Calculated properties

CH3C overlayer on tetragonal MoSi2(112) with Si termination, 1.24 nm² of surface per periodic cell by optB88-vdW//rev-vdW-DF2 (remark: not checked against measurements; the surface itself rearranges) => average formation energy per adsorbate at a coverage of 4.8 nm⁻², relative to gas-phase CH4 and H2 1.49 eV, average formation energy per adsorbate at a coverage of 5.6 nm⁻², relative to gas-phase CH4 and H2 1.57 eV, average formation energy per adsorbate at a coverage of 6.5 nm⁻², relative to gas-phase CH4 and H2 1.65 eV, average formation energy per adsorbate at a coverage of 7.3 nm⁻², relative to gas-phase CH4 and H2 1.73 eV, average formation energy per adsorbate at a coverage of 8.9 nm⁻², relative to gas-phase CH4 and H2 2.01 eV
Mo(321) slab with a CHC adsorbate layer, 1.11 nm² of surface per periodic cell by r²SCAN+rVV10//rev-vdW-DF2 => average formation energy per adsorbate at a coverage of 0.9 nm⁻², relative to gas-phase CH4 and H2 1.26 eV, average formation energy per adsorbate at a coverage of 2.7 nm⁻², relative to gas-phase CH4 and H2 1.11 eV, average formation energy per adsorbate at a coverage of 3.6 nm⁻², relative to gas-phase CH4 and H2 1.16 eV, average formation energy per adsorbate at a coverage of 4.5 nm⁻², relative to gas-phase CH4 and H2 1.16 eV, average formation energy per adsorbate at a coverage of 5.4 nm⁻², relative to gas-phase CH4 and H2 1.20 eV, average formation energy per adsorbate at a coverage of 7.2 nm⁻², relative to gas-phase CH4 and H2 1.67 eV
an adlayer of atomic B on Co(0001), 0.85 nm² cell by rev-vdW-DF2 (remark: not checked against measurements; may be far too high, as forms that rebuild the surface were set aside) => average formation energy per adsorbate at a coverage of 9.4 nm⁻², relative to gas-phase BH3 and H2 -1.13 eV
CN on HfN(100) with mixed Hf/N termination, 1.03 nm² of surface per periodic cell by RPBE//rev-vdW-DF2 (remark: not checked against measurements) => E_f/adsorbate (mean) at 8.8 per nm², gas references CH4, NH3 and H2 2.65 eV, E_f/adsorbate (mean) at 11.7 per nm², gas references CH4, NH3 and H2 3.28 eV